Calculations on one adsorbed Mg atom at an A-type step (square, {100}-like step face) on Mg(0001) with r2SCAN+rVV10 yield a d$_{NN}$(Mg) at the step foot of 3.02 Å and an absolute value of the Hirshfeld magnetic moment at the step's foot of 0.00 μ_B.